α-quartz SiO2(10-10) with 7.6 vicinal silanols per nm², etch step (*O)3Si(OH) + HF(g) + HF(g) → (*O)2SiF(OH) + *OH + HF(g) (HF breaking the Si-O back bond, with a second HF as the proton's relay), 1.31 nm² cell by rev-vdW-DF2//r2SCAN+rVV10 (remark: r2SCAN+rVV10 missed its lab check on barriers) → activation barrier relative to the adsorbed reactants 1.81 eV, transition state energy E_TS referenced to the free reactants 0.71 eV, reverse activation energy from an intermediate 0.23 eV
(2×1)-reconstructed Si(100) surface with each dimer atom capped by a single H, etch step H2O2(g) → H2O (near the surface, with no covalent bond to it) + O (on the site's neighbour Si and a further Si), with the surface's Si-Si parted (the first reaction of H2O2 near the C-Si back bond of (*Si)2(*SiH)CH; C in place of the reacting Si atom), A_cell = 1.18 nm² by HSE06-D3(BJ)//r2SCAN+rVV10 (remark: r2SCAN+rVV10 missed its lab check on barriers; another bond may react more easily) → activation barrier relative to the adsorbed reactants 0.85 eV, transition state energy E_TS referenced to the free reactants 0.51 eV, reverse barrier 5.98 eV, ΔE‡_overall (maximum of E_j − E_i with state j after state i) 0.85 eV
β-Si3N4(0001) with 6.0 NH2 and 6.0 NH per nm², reaction NH2* + aniline → NHPh* + NH3 (surface group's replacement), 1.50 nm² cell by rev-vdW-DF2//r2SCAN+rVV10 (remark: not checked against measurements) → energy barrier relative to the adsorbed reactants 2.06 eV, transition state energy E_TS referenced to the non-interacting reactants 1.54 eV, reverse activation energy relative to the adsorbed products 1.54 eV, overall energy barrier including desorption (largest rise from any state to a subsequent one) 2.06 eV
(111) surface of germanium with every outermost atom terminated by a single hydrogen atom, etch step (*Ge)3GeBr + HBr(g) → (*Ge)2GeBr2 + *GeH (HBr breaking the Ge-Ge back bond), A_cell = 1.25 nm² by RPBE//r2SCAN+rVV10 (remark: r2SCAN+rVV10 missed its lab check on barriers) → activation barrier relative to the adsorbed reactants 2.21 eV, transition state energy E_TS referenced to the free reactants 2.22 eV, reverse barrier 1.15 eV